Computed values

Within HSE06 on r2SCAN geometries, an In atom (bonded to 6 O; 3.84 Å from the defect) at interstitial H (charge +1; as a hydroxyl; nearest metals Zn at 2.4 Å, In at 2.4 Å, In at 2.7 Å, In at 2.8 Å and In at 3.0 Å) in amorphous In-Ga-Zn oxide (In:Ga:Zn = 4:2:3) (remark: such values missed their lab check, which had only other elements; a learned potential made the glass) is found to have a ¹¹⁵In NMR quadrupolar coupling parameter C_Q of -168 MHz.
Within r²SCAN, an In atom (bonded to 6 O; 3.02 Å from the defect) at interstitial H (charge -1; as a hydroxyl; nearest metals Zn at 2.3 Å, Ga at 2.4 Å, Zn at 2.7 Å, In at 2.8 Å and Ga at 2.8 Å) in amorphous 3:1:2 indium-gallium-zinc oxide (remark: such values missed their lab check, which had only other elements; a learned potential made the glass; it may ionize in a larger cell; metals trap two of the electrons, and in HSE06 such forms are almost never as stable as charge +1; includes a lasting rearrangement of the glass) is found to have a ¹¹⁵In NMR quadrupolar coupling parameter C_Q of -265 MHz and a η_Q of 0.44.
An In atom (bonded to 5 O; 4.00 Å from the defect) at an O vacancy holding one H (charge +1; as H on metal; the missing O was bonded to 2 In, 1 Ga and 1 Zn; nearest metals Ga at 1.7 Å, In at 2.1 Å, In at 2.6 Å, Zn at 2.6 Å and Ga at 3.7 Å) in amorphous 1:3:2 indium-gallium-zinc oxide was studied in r²SCAN (remark: such values missed their lab check, which had only other elements; a learned potential made the glass), where its ¹¹⁵In NMR quadrupolar coupling parameter C_Q equals -100 MHz and its η_Q equals 0.09.
Within LAK on r2SCAN geometries, an In atom (with a share of the trapped electrons; neighbours O at 2.16, 2.17, 2.26 and 2.28 Å; nearest metal In at 2.93 Å; 3.53 Å from the defect) at interstitial H (charge -1; as a hydroxyl; nearest metals In at 2.6 Å, In at 2.7 Å, In at 3.0 Å, In at 3.2 Å and In at 3.2 Å) in amorphous In2O3 (remark: such values missed their lab check, which had only other elements; a learned potential made the glass; it may ionize in a larger cell; metals trap two of the electrons, and in HSE06 such forms are almost never as stable as charge +1; includes a lasting rearrangement of the glass) is found to have a ¹¹⁵In NMR quadrupolar coupling parameter C_Q of 206 MHz and a η_Q of 0.61.
An In atom (bonded to 5 O; to 6 O without the defect; 2.65 Å from the defect) at an O vacancy (charge +2; the missing O was bonded to 3 In and 1 Zn; nearest metals In at 2.4 Å, In at 2.6 Å, Zn at 2.6 Å, In at 2.7 Å and In at 3.3 Å) in amorphous 4:1:1 indium-gallium-zinc oxide was studied in HSE06 on r2SCAN geometries (remark: such values missed their lab check, which had only other elements; a learned potential made the glass), where its ¹¹⁵In NMR quadrupolar coupling parameter C_Q equals 238 MHz.
An In atom (with a share of the trapped electrons; neighbours O at 2.09, 2.31, 2.35 and 2.45 Å; nearest metal Ga at 2.82 Å; 1.87 Å from the defect) at an O vacancy (charge 0; the missing O was bonded to 1 In and 2 Ga; nearest metals Ga at 1.7 Å, In at 1.9 Å, Ga at 2.4 Å, In at 3.3 Å and Ga at 3.4 Å) in a-InGaZnO4 model prepared by cooling at 3 K/ps was studied in LAK on r2SCAN geometries (remark: such values missed their lab check, which had only other elements; a learned potential made the glass), where its ¹¹⁵In NMR quadrupolar coupling parameter C_Q equals -335 MHz and its η_Q equals 0.55.
Within r²SCAN, an In atom (neighbours O at 2.08, 2.11, 2.21, 2.22 and 2.32 Å; nearest metal Zn at 3.19 Å; 2.2 Å from the defect) at an O vacancy (charge +2; the missing O was bonded to 3 In; nearest metals In at 2.2 Å, In at 2.2 Å, In at 2.7 Å, In at 3.4 Å and In at 3.6 Å) in amorphous In-Ga-Zn oxide (In:Ga:Zn = 3:1:1) (remark: such values missed their lab check, which had only other elements; a learned potential made the glass; includes a lasting rearrangement of the glass) is found to have a ¹¹⁵In NMR quadrupolar coupling parameter C_Q of -187 MHz and a η_Q of 0.47.
Within HSE06 on r2SCAN geometries, an In atom (bonded to 5 O; 2.64 Å from the defect) at interstitial H (charge -1; as a hydroxyl; nearest metals Ga at 2.5 Å, Zn at 2.6 Å, Zn at 2.6 Å, In at 2.6 Å and Zn at 2.7 Å) in amorphous 1:1:4 indium-gallium-zinc oxide (remark: such values missed their lab check, which had only other elements; a learned potential made the glass; it may ionize in a larger cell; metals trap two of the electrons, and in HSE06 such forms are almost never as stable as charge +1) is found to have a ¹¹⁵In NMR quadrupolar coupling parameter C_Q of 182 MHz.
Within HSE06 on r2SCAN geometries, an In atom (bonded to 4 O; 2.49 Å from the defect) at an O vacancy holding two H (charge 0; as two H on metals; the missing O was bonded to 3 In; nearest metals In at 1.7 Å, In at 2.3 Å, In at 2.3 Å, In at 3.1 Å and In at 3.6 Å) in amorphous 10:1:1 indium-gallium-zinc oxide (remark: such values missed their lab check, which had only other elements; a learned potential made the glass) is found to have a ¹¹⁵In NMR quadrupolar coupling parameter C_Q of 347 MHz.
An In atom (bonded to 6 O; 3.38 Å from the defect) at an O vacancy holding two H (charge 0; as two H on metals; the missing O was bonded to 2 In and 2 Zn; nearest metals In at 2.1 Å, Zn at 2.2 Å, Zn at 2.3 Å, In at 2.3 Å and Zn at 3.3 Å) in amorphous In-Zn-O with In:Zn = 2:1 was studied in HSE06 on r2SCAN geometries (remark: such values missed their lab check, which had only other elements; a learned potential made the glass), where its ¹¹⁵In NMR quadrupolar coupling parameter C_Q equals -293 MHz.
An In atom (bonded to 5 O at 2.08 to 2.27 Å) in amorphous 1:2:1 indium-gallium-zinc oxide (defect-free, melt-quenched sample 3) was studied in r²SCAN (remark: such values missed their lab check, which had only other elements; a learned potential made the glass; the sign means little, as η is near 1), where its ¹¹⁵In NMR quadrupolar coupling parameter C_Q equals -111 MHz and its η_Q equals 0.96.
An In atom (bonded to 6 O; 2.38 Å from the defect) at interstitial H (charge +1; as a hydroxyl; nearest metals In at 2.4 Å, In at 2.6 Å, In at 2.7 Å, In at 2.7 Å and Ga at 2.9 Å) in amorphous In-Ga-O with In:Ga = 2:1 was studied in r²SCAN (remark: such values missed their lab check, which had only other elements; a learned potential made the glass; the sign means little, as η is near 1), where its ¹¹⁵In NMR quadrupolar coupling parameter C_Q equals -89 MHz and its η_Q equals 0.94.
Within r²SCAN, an In atom (bonded to 5 O at 2.08 to 2.15 Å) in amorphous In-Ga-Zn oxide (In:Ga:Zn = 2:2:1) (defect-free, quenched sample 8) (remark: such values missed their lab check, which had only other elements; a learned potential made the glass) is found to have a ¹¹⁵In NMR quadrupolar coupling parameter C_Q of -109 MHz and a η_Q of 0.35.
An In atom (bonded to 5 O at 2.09 to 2.23 Å) in amorphous In-Ga oxide (In:Ga = 3:1) (defect-free, quenched sample 3) was studied in HSE06 on r2SCAN geometries (remark: such values missed their lab check, which had only other elements; a learned potential made the glass), where its ¹¹⁵In NMR quadrupolar coupling parameter C_Q equals -126 MHz.
Within r²SCAN, an In atom (bonded to 5 O; to 6 O without the defect; 3.98 Å from the defect) at interstitial H (charge +1; as a hydroxyl; nearest metals Zn at 2.4 Å, Zn at 2.5 Å, Zn at 2.5 Å, Zn at 2.5 Å and In at 2.6 Å) in amorphous In-Zn-O with In:Zn = 1:3 (remark: such values missed their lab check, which had only other elements; a learned potential made the glass) is found to have a ¹¹⁵In NMR quadrupolar coupling parameter C_Q of 273 MHz and a η_Q of 0.41.
An In atom (with a share of the trapped electrons; neighbours O at 2.10, 2.10, 2.37 and 2.57 Å; nearest metal In at 2.84 Å; 3.3 Å from the defect) at interstitial H (charge -1; as a hydroxyl; nearest metals Ga at 2.6 Å, Ga at 2.6 Å, In at 2.8 Å, Ga at 3.1 Å and Ga at 3.1 Å) in amorphous In-Ga-O with In:Ga = 1:5 was studied in HSE06 on r2SCAN geometries (remark: such values missed their lab check, which had only other elements; a learned potential made the glass; metals trap two of the electrons, and in HSE06 such forms are almost never as stable as charge +1; the sign means little, as η is near 1), where its ¹¹⁵In NMR quadrupolar coupling parameter C_Q equals 353 MHz and its η_Q equals 0.89.
Within LAK on r2SCAN geometries, an In atom (bonded to 6 O; 2.75 Å from the defect) at interstitial H (charge +1; as a hydroxyl; nearest metals Zn at 2.4 Å, In at 2.7 Å, In at 2.9 Å, In at 2.9 Å and In at 2.9 Å) in amorphous 5:1:3 indium-gallium-zinc oxide (remark: such values missed their lab check, which had only other elements; a learned potential made the glass; includes a lasting rearrangement of the glass) is found to have a ¹¹⁵In NMR quadrupolar coupling parameter C_Q of 244 MHz.
An In atom (bonded to 6 O; 3.76 Å from the defect) at an O vacancy holding two H (charge +2; as one H on metal and a hydroxyl; the missing O was bonded to 1 In and 2 Ga; nearest metals In at 2.0 Å, Ga at 2.2 Å, Ga at 2.2 Å, Ga at 3.2 Å and In at 3.3 Å) in amorphous In-Ga-O with In:Ga = 1:1 was studied in HSE06 on r2SCAN geometries (remark: such values missed their lab check, which had only other elements; a learned potential made the glass; the structure isn't a minimum in HSE06; the sign means little, as η is near 1), where its ¹¹⁵In NMR quadrupolar coupling parameter C_Q equals 227 MHz.
Within r²SCAN, an In atom (bonded to 5 O; 3.93 Å from the defect) at an O vacancy (charge 0; the missing O was bonded to 1 In, 1 Ga and 2 Zn; nearest metals Zn at 1.8 Å, Ga at 2.1 Å, In at 2.5 Å, Zn at 2.6 Å and Zn at 2.9 Å) in amorphous 1:1:2 indium-gallium-zinc oxide (remark: such values missed their lab check, which had only other elements; a learned potential made the glass) is found to have a ¹¹⁵In NMR quadrupolar coupling parameter C_Q of -250 MHz and a η_Q of 0.80.
Within r²SCAN, an In atom (bonded to 5 O and 1 H; to 5 O without the defect; 2.10 Å from the defect) at an O vacancy holding one H (charge -1; as H on metal; the missing O was bonded to 4 In; nearest metals In at 2.0 Å, In at 2.1 Å, In at 2.2 Å, In at 2.8 Å and Ga at 3.3 Å) in amorphous In-Ga-O with In:Ga = 1:2 (remark: such values missed their lab check, which had only other elements; a learned potential made the glass; metals trap two of the electrons, and in HSE06 such forms are almost never as stable as charge +1) is found to have a ¹¹⁵In NMR quadrupolar coupling parameter C_Q of -112 MHz and a η_Q of 0.68.
An In atom (bonded to 6 O; 2.69 Å from the defect) at interstitial H (charge +1; as a hydroxyl; nearest metals In at 2.5 Å, In at 2.7 Å, In at 2.7 Å, Zn at 2.8 Å and Zn at 2.9 Å) in amorphous In-Zn-O with In:Zn = 1:1 was studied in r²SCAN (remark: such values missed their lab check, which had only other elements; a learned potential made the glass; includes a lasting rearrangement of the glass; the sign means little, as η is near 1), where its ¹¹⁵In NMR quadrupolar coupling parameter C_Q equals 152 MHz and its η_Q equals 0.95.
Within r²SCAN, an In atom (bonded to 5 O; 3.55 Å from the defect) at interstitial H (charge +1; as a hydroxyl; nearest metals In at 2.6 Å, In at 2.6 Å, In at 2.7 Å, In at 2.8 Å and Zn at 3.5 Å) in amorphous In-Ga-Zn oxide (In:Ga:Zn = 5:1:6) (remark: such values missed their lab check, which had only other elements; a learned potential made the glass; includes a lasting rearrangement of the glass) is found to have a ¹¹⁵In NMR quadrupolar coupling parameter C_Q of 229 MHz and a η_Q of 0.30.
Within r2SCAN with semicore states, an In atom (bonded to 5 O at 2.06 to 2.31 Å) in amorphous In-Zn-O with In:Zn = 5:1 (defect-free, melt-quenched sample 2) (remark: such values missed their lab check, which had only other elements; a learned potential made the glass) is found to have a ¹¹⁵In NMR quadrupolar coupling parameter C_Q of 232 MHz.
An In atom (with a share of the trapped electrons; neighbours O at 2.10, 2.16, 2.22 and 2.31 Å; nearest metal In at 2.82 Å; 5.3 Å from the defect) at interstitial H (charge -1; as a hydroxyl; nearest metals In at 2.6 Å, In at 2.7 Å, In at 2.9 Å, In at 2.9 Å and Ga at 3.2 Å) in amorphous 3:2:1 indium-gallium-zinc oxide was studied in LAK on r2SCAN geometries (remark: such values missed their lab check, which had only other elements; a learned potential made the glass; it may ionize in a larger cell; metals trap two of the electrons, and in HSE06 such forms are almost never as stable as charge +1), where its ¹¹⁵In NMR quadrupolar coupling parameter C_Q equals 383 MHz and its η_Q equals 0.64.